DFT results

compound; space group; theory; remark; top zone-centre optical mode [1/cm]
LaCrH6; #166; DFT (PBEsol); "not the ground state; without LO-TO splitting"; 1676
LaCaPS; #166; DFT (PBEsol); without LO-TO splitting; 274
YRhC; #131; hybrid DFT (HSE06); without LO-TO splitting; 813
VMnIrNi; #47; PET-OMat-S (machine-learned potential); without LO-TO splitting; 254
Nb3MoC4; #139; hybrid DFT (HSE06); without LO-TO splitting; 623
Zn3Hg2S4Se; #119; PET-OMat-S (machine-learned potential); without LO-TO splitting; 295
PdCu2Ag; P4/mmm; PET-OMat-S (machine-learned potential); without LO-TO splitting; 213
TaNbInSi; P-3m1; MACE-MPA-0 (machine-learned potential); without LO-TO splitting; 387